transition-state theory on HSE06-D3(BJ)//r²SCAN+rVV10 predicts that the reaction O-H* + PH3 → O-PH2* + H2 on SiO2 (amorphous, dried, strained exposed Si, 1.4 free OH/nm²) (in-plane cell area 1.45 nm², pressure of the gas 10 Pa) (remark: r2SCAN+rVV10 missed its lab check on sticking probabilities; one patch of a glass that a learned potential made; other bonds change too; the slab has a lower form; with estimated vibrations) has a log10 of the net turnover frequency in s⁻¹ at 150 °C, neglecting competing reactions of -31.4, a log10 of the net turnover frequency in s⁻¹ at 250 °C, neglecting competing reactions of -25.3, a log10 of the net turnover frequency in s⁻¹ at 350 °C, neglecting competing reactions of -21.2 and a log10 of the net turnover frequency in s⁻¹ at 450 °C, neglecting competing reactions of -18.3.